DFT results

Calculations on the (110) surface of Mg3La4Ge (P4/mmm) (11.1 Å film) with r2SCAN+SOC yield a mean density of states in a window of roughly ±0.2 eV centred on EF of 0.840 states/eV per atom.